Crystal & Symmetry & Method & Result & measured \\
\hline
Cs$_2$MnVO$_4$ & I-4 & r2SCANh & E$_g$ (r2SCANh) 1.67 eV; r²SCANh direct–fundamental gap difference 0.25 eV & - \\
norsethite barium magnesium carbonate & R-3c & DFT-r2SCAN & shear modulus 29 GPa; Young's modulus E 77 GPa & - \\
Be$_7$Se$_2$I$_{10}$ & C222 & DFT-r2SCAN & ΔH$_f$ -0.67 eV/atom & - \\
K$_3$LiSiO$_4$ & C2 & DFT-r2SCAN & calculated density 2.51 g/cm3; formation energy with respect to competing phases 33 meV atom⁻¹; atomisation energy per atom 4.54 eV/atom & - \\
Na2RuTaO6 & P21/c & DFT-HSE06 & volume per atom 11.2 Å3/atom & - \\
hexagonal gadolinia & - & DFT-r2SCAN & K$_0$ 145 GPa & Gd2O3 (cubic C-type, Ia-3): bulk modulus 118 GPa (Birch-Murnaghan fit with free pressure derivative 13.9, uncertainty 21 GPa, high-pressure XRD) \\
Pb$_2$LuTaO$_6$ (lead lutetium tantalate) & C2/c & DFT-r2SCAN & ΔH$_f$ -2.59 eV/atom & - \\
LiBH4 & Pmn21 & DFT-r2SCAN & ΔH$_f$ -0.36 eV/atom & LiBH4 (Pnma): formation enthalpy -190.8 kJ/mol, or -0.3296 eV/atom (298 K) \\
HgAuI$_3$ & Cc & r2SCAN+rVV10 & K$_0$ 13 GPa & - \\
defect chalcopyrite zinc thiogallate & - & an optimally tuned hybrid (PBE-based) & tuned percentage of short-range HF exchange 29.2 %; spread of the WF selected for tuning 2.04 Å² & - \\
Li4NiCo3O8 & R-3m & DFT-r2SCAN & volume per atom 8.0 Å3/atom & - \\
Cs$_2$LiP & P6$_3$/mmc & r2SCAN+rVV10 & calculated density 3.49 g/cm3; formation energy with respect to competing phases 93 meV atom⁻¹; atomisation energy per atom 2.11 eV/atom & - \\